Calculated properties

With r²SCAN, we obtain for K4CuO4 [I4/m] a heat of formation of -1.13 eV/atom. With r2SCAN+U, we obtain for Lu2MnTcO6 [No. 14] a site magnetic moment (max.) of 4.09 μB, a spontaneous magnetization of 0.20 T and a magnetic energy difference ΔE = E_other − EFM (lowest-energy other order) of -105 meV per magnetic atom. Calculations on HBr3 [No. 4] with r2SCAN+rVV10 yield a magnetic moment of 0.00 μ_B/atom. With r²SCAN, we obtain for NaVTcO5 [No. 15] a heat of formation of -2.18 eV/atom. With r²SCAN, we obtain for tavorite LiFe(PO4)(OH) a magnetic moment of 0.00 μ_B/atom. With r2SCAN+rVV10, we obtain for Na2GeCl6 [No. 225] an average volume per atom of 23.5 Å³ per atom. Calculations on PbTh3O7 [P21/m] with r²SCAN yield an average volume per atom of 15.9 Å³ per atom. With r²SCAN, we obtain for AgGeIO6 [No. 149] a heat of formation of -0.74 eV/atom.